{"compound": "wurtzstannite Cu₂CdGeS₄", "system": "As incorporated on the S sublattice (As(S)) (site 2 of 3), site fraction 1/16", "method": "DFT (r2SCAN)", "a [Å]": 7.689, "cell length b [Å]": 6.567, "c-axis length [Å]": 6.331, "doped-site bond distance d_avg, averaged over the 4 nearest neighbours [Å]": 2.403, "lattice volume change on a per-atom basis [%]": 0.958}
{"compound": "Ta6NbMo", "space_group": "Cmmm", "method": "DFT (r2SCAN)", "a [Å]": 6.608, "cell length b [Å]": 9.292, "c-axis length [Å]": 4.615}